DFT results

r2SCAN gives CaCuSi4O10 (P4/ncc) (at 300 K) a percentage of the inverse lifetime of heat-carrying phonons due to four-phonon collisions of 13 and a wave-like tunneling share of κL in percent of 32. r2SCAN predicts that alpha-quartz BeF2 (T = 300 K) has a percentage of the inverse lifetime of heat-carrying phonons due to four-phonon collisions of 8 and a wave-like tunneling share of κL in percent of 10. r2SCAN gives cubic RuYNaH6 (F-43m) (T = 600 K) a percentage of the inverse lifetime of heat-carrying phonons due to four-phonon collisions of 49 and a wave-like tunneling share of κL in percent of 8. r2SCAN gives orthorhombic GaSrH5 (Pnma) (T = 300 K) a percentage of the inverse lifetime of heat-carrying phonons due to four-phonon collisions of 16 and a wave-like tunneling share of κL in percent of 11.